Calculated properties

Ti3Co2Al3 [P-62m] / PET-OMat-S (machine-learned potential) / bulk modulus K: 129 GPa
Cu3VSeS3 [R3m] / MACE-MPA-0+D3(BJ) (machine-learned potential) / bulk modulus K: 50 GPa